First-principles data

Q: What does PBEsol give for CuZrN2 (space group P3m1)?
A: The heat of formation is -0.64 eV atom⁻¹.